## Ca2PdNi3As4 in P-4m2, neutral palladium on the calcium site, 30-atom host supercell
r²SCAN results
mean outward shift of the defect site's first shell of neighbours: -0.014 Å
largest shift of a host atom: 0.055 Å

## TaSi2C3 in Cm, neutral tantalum on the silicon site (site 3 of 4), 36-atom host supercell
r²SCAN results
mean outward shift of the defect site's first shell of neighbours: 0.153 Å
largest shift of a host atom: 0.660 Å

## Sc3In2GaN6 in Amm2, neutral vacant nitrogen site (site 1 of 6), 24-atom host supercell
GGA-PBEsol results
mean outward shift of the defect site's first shell of neighbours: -0.003 Å
largest shift of a host atom: 0.245 Å

## InGa5Se5S in Cm, neutral vacant gallium site (site 2 of 5), 36-atom host supercell
r2SCAN+D3(BJ) results
mean outward shift of the defect site's first shell of neighbours: 0.050 Å
largest shift of a host atom: 0.702 Å

## La6As2P3Se in P-1, neutral vacant phosphorus site (site 1 of 2), 36-atom host supercell
r²SCAN results
mean outward shift of the defect site's first shell of neighbours: 0.071 Å
largest shift of a host atom: 0.077 Å

## Tl2PbHfS4 in C2/c, neutral hafnium on the lead site, 32-atom host supercell
r²SCAN results
mean outward shift of the defect site's first shell of neighbours: -0.303 Å
largest shift of a host atom: 0.386 Å

## K2SCl6 in Fm-3m, neutral Cl vacancy, 36-atom cell
r²SCAN results
mean outward shift of the defect site's first shell of neighbours: -0.229 Å
largest shift of a host atom: 0.231 Å

## Ti2ZrMoC4 in R3m, neutral vacant carbon site (next to 3 Mo and 3 Ti), 32-atom host supercell
r²SCAN results
mean outward shift of the defect site's first shell of neighbours: 0.101 Å
largest shift of a host atom: 0.122 Å

## CoAlSi in P21/m, neutral cobalt on the silicon site, 36-atom host supercell
r²SCAN results
mean outward shift of the defect site's first shell of neighbours: -0.062 Å
largest shift of a host atom: 0.214 Å

## InMnTiS3 in Cmcm, neutral vacant indium site, 36-atom host supercell
GGA-PBEsol results
remark: not the ground state
mean outward shift of the defect site's first shell of neighbours: -0.028 Å
largest shift of a host atom: 0.174 Å

## BaPtCu in P-6m2, neutral platinum on the copper site, 24-atom host supercell
r²SCAN results
mean outward shift of the defect site's first shell of neighbours: 0.064 Å
largest shift of a host atom: 0.064 Å

## MgTiPt6 in P4/mmm, neutral vacant titanium site, 32-atom host supercell
r²SCAN results
mean outward shift of the defect site's first shell of neighbours: -0.011 Å
largest shift of a host atom: 0.013 Å

## Hg2Zn4S3Se3 in P1, neutral vacant zinc site (site 1 of 4), 24-atom host supercell
r²SCAN results
mean outward shift of the defect site's first shell of neighbours: -0.041 Å
largest shift of a host atom: 0.162 Å

## Sc3CoIn2 in P4/mmm, neutral In vacancy, 24-atom cell
r²SCAN results
mean outward shift of the defect site's first shell of neighbours: -0.058 Å
largest shift of a host atom: 0.156 Å

## Ge3Si2C3 in Fmm2, neutral carbon on the germanium site (next to 2 Ge and 2 Si), 40-atom host supercell
HSE results
mean outward shift of the defect site's first shell of neighbours: -0.272 Å
largest shift of a host atom: 0.279 Å

## ZrTiIr2Co2Zn2 in P-4m2, neutral vacant iridium site, 32-atom host supercell
r²SCAN results
remark: doubtful: the result may have an error that comes from the set-up or the analysis
mean outward shift of the defect site's first shell of neighbours: -0.039 Å

## monoclinic barium carbonate, neutral vacant carbon site, 40-atom host supercell
HSE results
mean outward shift of the defect site's first shell of neighbours: -0.363 Å
largest shift of a host atom: 1.062 Å

## Cs2Pd2CoS4 in Fmmm, neutral Cs vacancy, 36-atom cell
r²SCAN results
mean outward shift of the defect site's first shell of neighbours: -0.037 Å
largest shift of a host atom: 0.340 Å

## La6RhZn2 in P-62m, neutral rhodium on the zinc site, 27-atom host supercell
r²SCAN results
mean outward shift of the defect site's first shell of neighbours: -0.056 Å
largest shift of a host atom: 0.432 Å

## NaZnSeH in R-3m, neutral vacant sodium site (next to 6 Se), 32-atom host supercell
r²SCAN results
mean outward shift of the defect site's first shell of neighbours: 0.048 Å
largest shift of a host atom: 0.080 Å

## ScAlCl6 in R3, neutral vacant chlorine site (site 2 of 2), 32-atom host supercell
r2SCAN+D3(BJ) results
mean outward shift of the defect site's first shell of neighbours: 0.319 Å
largest shift of a host atom: 0.405 Å

## BaNbP2O8 in C2/m, neutral vacant oxygen site (site 1 of 3), 36-atom host supercell
r²SCAN results
mean outward shift of the defect site's first shell of neighbours: -0.470 Å
largest shift of a host atom: 0.495 Å

## Ca2PtNiN in P4/mmm, neutral calcium on the platinum site, 30-atom host supercell
r²SCAN results
mean outward shift of the defect site's first shell of neighbours: 0.216 Å
largest shift of a host atom: 0.316 Å

## Ti2MnTe6 in P-3m1, neutral titanium on the manganese site, 36-atom host supercell
rVV10 results
mean outward shift of the defect site's first shell of neighbours: 0.083 Å
largest shift of a host atom: 0.088 Å